First-principles data

[transition-state theory on optB88-vdW//r2SCAN+rVV10] pristine Mo(110), reaction [C5H7O2]* + Mo(MeCp)(CO)2(NO) → [C5H7O2]Mo(MeCp)(CO)(NO)* + CO (Mo(MeCp)(CO)2(NO) = dicarbonyl(methylcyclopentadienyl)(nitrosyl)molybdenum) at a full inhibitor layer of acetylacetone (enol) (bound by Hacac → C5H7O2* + ½ H2; 3.3 per nm²), 1.54 nm² supercell, gas pressure 10 Pa (remark: not checked against measurements; an unconfirmed saddle; with estimated vibrations): log10 of net reaction events per site per second at 150 °C, disregarding competing reactions = -25.7, log10 of net reaction events per site per second at 250 °C, disregarding competing reactions = -21.6, log10 of net reaction events per site per second at 350 °C, disregarding competing reactions = -18.8
[harmonic transition-state theory on RPBE//rev-vdW-DF2] reaction Ru(Me-amd)2* → Ru(Me-amd)* + Me-amd* on Ru(10-11), Me-amd: N,N'-dimethylacetamidinate (remark: a much lower path may exist; DFT didn't follow the whole path): lg(k_fwd/s⁻¹) at 200 °C = 0.2, lg(k_fwd/s⁻¹) at 300 °C = 2.9, lg(k_fwd/s⁻¹) at 400 °C = 4.7, log10 k_b (s⁻¹ per site, unit coverages) at 300 °C = 0.6
[RPA@r2SCAN on r2SCAN+rVV10 geometries] hexagonal layered AlN with the atomic layers fixed flat, in-plane lattice fixed to that of wurtzite (0001) at -1% biaxial strain (remark: not checked against measurements): film energy relative to the wurtzite-type film = 517.4 meV per formula unit
[r2SCAN+rVV10//rev-vdW-DF2] surface reaction Al(CH3)2Cl2_ads → Al(CH3)Cl2_ads + CH3_ads at the Al/Ni-terminated (110) surface of NiAl (remark: the same calculation in rev-vdW-DF2 missed its lab check; an earlier saddle may be higher; only an estimate, as no saddle converged): intrinsic activation energy of the surface step, from the adsorbed reactant = 0.79 eV
[transition-state theory on r2SCAN+rVV10] amorphous Al2O3 with 7.2 OH per 100 Å² of surface, reaction Mo(PhEt)2 → Mo(PhEt)* + PhEt (Mo(PhEt)2 = bis(ethylbenzene)molybdenum), 2.22 nm² supercell, gas pressure 10 Pa (remark: this method missed its lab check on sticking probabilities; a lower path may exist; one patch of a glass that a learned potential made; other bonds change too; the saddle may be that of another motion; the slab has a lower form; with estimated vibrations): log10(ν / s⁻¹) of the reaction out of the adsorbed state at 250 °C = 12.0, log10 of the rate constant from the adsorbed state in s⁻¹ at 250 °C = -8.7
[HSE06 (partly with r2SCAN force constants) + T-matrix and Boltzmann transport] cubic boron nitride [F-43m], O interstitial, neutral defects at 1e20 cm⁻³ (remark: the same calculation in r2SCAN missed its lab check; from a small supercell, whose images affect the defect strongly): phonon thermal conductivity at room temperature including only the defect's force-constant perturbation and not its mass = 518 W/m·K
[r2SCAN+rVV10//rev-vdW-DF2] SiCl3* dissociation to SiCl2* and Cl* on C54-phase TiSi2(131) with mixed Si/Ti termination (indexed with a < b < c) (remark: the same calculation in rev-vdW-DF2 missed its lab check): intrinsic activation energy of the surface step, from the adsorbed reactant = 0.10 eV
[RPBE] Al3Nb [I4/mmm], Mg on Al's site, the 4d Al site, D022 structure (remark: not checked against measurements): ΔE_f relative to the most stable Mg site (Al-rich limit set by E_f = 0 for a native defect) = 1.12 eV, ΔE_f relative to the most stable Mg site (Nb-rich limit set by E_f = 0 for a native defect) = 0.16 eV, formation energy above that of the most favorable Mg site, for chemical potentials at the middle of their allowed range = 0.16 eV
[DD-r2SCAN] 4H-SiC [P63mc], Au on Si's site, on the hexagonal site of Si, net spin 1 μB at charge -2 and 0 μB at charge -3: (2-/3-) defect level above the top of the valence band = 2.84 eV, (2-/3-) defect level below the bottom of the conduction band = 0.66 eV
[r2SCAN+rVV10] ferroelectric Pca2_1 Hf0.5Zr0.5O2(001) film sandwiched between Mo(110) electrodes under short-circuit conditions, 8 cation planes thick, ordered alloy, bcc Mo strained to fit the film, abrupt single-domain model, polarization counted from cubic fluorite, with W in place of all the outermost cations and 1 O added for each outermost cation at its top interface, polarized away from the top interface, at the interface that the polarization points toward (remark: not checked against measurements; the film became distorted at an interface; the film reconstructed here): 2D density of O(film)···Mo(electrode) close contacts = 11.4 per nm², minimum O(film)–Mo(electrode) interatomic distance d_min = 2.11 angstrom, interatomic distance averaged over O(film)···Mo(electrode) contacts = 2.17 angstrom, 2D density of Hf(film)···Mo(electrode) close contacts = 13.9 per nm², minimum Hf(film)–Mo(electrode) interatomic distance d_min = 2.79 angstrom, interatomic distance averaged over Hf(film)···Mo(electrode) contacts = 3.30 angstrom
[ωB97M-V//ωB97X-D3(BJ)] the gas-phase dissociative ionization e⁻ + NHF → NF⁺ + H + 2 e⁻ (remark: not checked against measurements): thermochemical onset at 0 K = 15.37 eV
[LAK on r2SCAN geometries] indium zinc oxide (amorphous, 1 In per 3 Zn), O atom (bonded to 2 In and 2 Zn; 2.99 Å from the defect) at an O vacancy holding two H (charge +2; as one H on metal and a hydroxyl; the missing O was bonded to 2 In and 2 Zn; nearest metals Zn at 1.8 Å, Zn at 2.3 Å, In at 2.5 Å, In at 2.6 Å and Zn at 2.8 Å) (remark: such values missed their lab check; a learned potential made the glass): ¹⁷O C_Q = -2.84 MHz